PET-OMat-S (machine-learned potential) predicts that Pt5Ru3 [No. 65] (remark: without LO-TO splitting) has a highest zone-center phonon frequency of 194 cm⁻¹.